Calculated properties

La2TiVS6 in P21/c by r2SCAN => absolute value of the nuclear quadrupole coupling constant of titanium 12.3 MHz, maximum titanium nuclear quadrupole resonance (NQR) frequency 2.42 MHz, main component V<sub>zz</sub> of the EFG tensor at V 1.33 ×10²¹ V/m², asymmetry parameter η of the V EFG tensor 0.65, absolute value of the nuclear quadrupole coupling constant of vanadium 1.67 MHz, maximum vanadium nuclear quadrupole resonance (NQR) frequency 0.343 MHz
HfCrGe (hafnium chromium germanide) in Pnma by r2SCAN => absolute value of the nuclear quadrupole coupling constant of chromium 2.44 MHz, maximum chromium nuclear quadrupole resonance (NQR) frequency 1.23 MHz, main component V<sub>zz</sub> of the EFG tensor at Ge -1.72 ×10²¹ V/m², asymmetry parameter η of the Ge EFG tensor 0.89, absolute value of the nuclear quadrupole coupling constant of germanium 8.15 MHz, maximum germanium nuclear quadrupole resonance (NQR) frequency 1.27 MHz
AsF<sub>8</sub>Sb in P2<sub>1</sub>/m by r2SCAN+rVV10 => absolute value of the nuclear quadrupole coupling constant of arsenic 233 MHz, maximum arsenic nuclear quadrupole resonance (NQR) frequency 132 MHz
C<sub>20</sub>H<sub>14</sub>ClNO<sub>2</sub> in P-1 by r2SCAN+rVV10 => absolute value of the nuclear quadrupole coupling constant of chlorine 69.2 MHz, maximum chlorine nuclear quadrupole resonance (NQR) frequency 34.7 MHz
SrMgAg2Al in I-4m2 by r2SCAN => absolute value of the nuclear quadrupole coupling constant of aluminum 2.59 MHz, maximum aluminum nuclear quadrupole resonance (NQR) frequency 0.776 MHz
cesium peroxydisulfate (Cs<sub>2</sub>S<sub>2</sub>O<sub>8</sub>) in P2<sub>1</sub>/c by r2SCAN => absolute value of the nuclear quadrupole coupling constant of sulfur 13.0 MHz, maximum sulfur nuclear quadrupole resonance (NQR) frequency 6.49 MHz
La2NiCu3Ge4 in P-4m2 by r2SCAN => absolute value of the nuclear quadrupole coupling constant of nickel 2.08 MHz, maximum nickel nuclear quadrupole resonance (NQR) frequency 1.04 MHz
CoCrN<sub>2</sub> (cobalt chromium nitride) in I-42d by r2SCAN => absolute value of the nuclear quadrupole coupling constant of chromium 5.27 MHz, maximum chromium nuclear quadrupole resonance (NQR) frequency 2.64 MHz, main component V<sub>zz</sub> of the EFG tensor at N -0.33 ×10²¹ V/m², asymmetry parameter η of the N EFG tensor 0.46, absolute value of the nuclear quadrupole coupling constant of nitrogen 0.161 MHz, maximum nitrogen nuclear quadrupole resonance (NQR) frequency 0.139 MHz
intermetallic NbNiRhCu in I-4m2 by r2SCAN => absolute value of the nuclear quadrupole coupling constant of copper 17.3 MHz, maximum copper nuclear quadrupole resonance (NQR) frequency 8.66 MHz
intermetallic HfPd<sub>8</sub>Ga<sub>2</sub> in C2/m by r2SCAN => absolute value of the nuclear quadrupole coupling constant of gallium 18.3 MHz, maximum gallium nuclear quadrupole resonance (NQR) frequency 9.86 MHz
intermetallic Sc<sub>2</sub>Pd<sub>6</sub>Ga in R-3m by r2SCAN => absolute value of the nuclear quadrupole coupling constant of palladium 149 MHz, maximum palladium nuclear quadrupole resonance (NQR) frequency 44.0 MHz, main component V<sub>zz</sub> of the EFG tensor at Ga -8.30 ×10²¹ V/m², asymmetry parameter η of the Ga EFG tensor 0.00, absolute value of the nuclear quadrupole coupling constant of gallium 34.3 MHz, maximum gallium nuclear quadrupole resonance (NQR) frequency 17.2 MHz
CsLi<sub>2</sub>Cl<sub>3</sub> (cesium lithium chloride) in Pbcn by r2SCAN+rVV10 => absolute value of the nuclear quadrupole coupling constant of lithium 0.048 MHz, maximum lithium nuclear quadrupole resonance (NQR) frequency 0.024 MHz
HfZr<sub>2</sub>B<sub>6</sub> (hafnium zirconium boride) in P6/mmm by r2SCAN => absolute value of the nuclear quadrupole coupling constant of zirconium 18.1 MHz, maximum zirconium nuclear quadrupole resonance (NQR) frequency 5.42 MHz, main component V<sub>zz</sub> of the EFG tensor at B -0.09 ×10²¹ V/m², asymmetry parameter η of the B EFG tensor 0.91, absolute value of the nuclear quadrupole coupling constant of boron 0.089 MHz, maximum boron nuclear quadrupole resonance (NQR) frequency 0.050 MHz
intermetallic BaNiSn<sub>2</sub> in R-3m by r2SCAN => absolute value of the nuclear quadrupole coupling constant of nickel 6.58 MHz, maximum nickel nuclear quadrupole resonance (NQR) frequency 3.29 MHz
C11H14BCoF4 in Cc by r2SCAN+rVV10 => absolute value of the nuclear quadrupole coupling constant of boron 0.049 MHz, maximum boron nuclear quadrupole resonance (NQR) frequency 0.026 MHz
intermetallic Ag<sub>2</sub>ZnAl in P2/m by r2SCAN => absolute value of the nuclear quadrupole coupling constant of aluminum 3.74 MHz, maximum aluminum nuclear quadrupole resonance (NQR) frequency 1.09 MHz